M08-SO run on FrBiN2 [Fd-3m], on the lattice of FrNbN2 finished: calculated minimum vertical band gap = 2.492 eV